Calculated properties

With HISS, we obtain for interstitial C near the interface of SiO2 on 4H-SiC(11-20) (4.6 Å into the amorphous SiO2 from interface 2, bonded to 1 O + 1 Si at charge +2, bonded to 1 O + 2 Si at charge -2) (remark: one site in one model; one charge is only metastable; not converged with the cell's size; the same calculation in HSE06 missed its lab check) a position of the -1/-2 charge transition level relative to the valence-band maximum of 4H-SiC of 4.20 eV.